DFT results

r2SCAN meta-GGA run on MAX-phase Ta2GaC finished: line resistivity at 8 nm linewidth and 300 K (square cross-section, r2SCAN) = 24.6 μΩ cm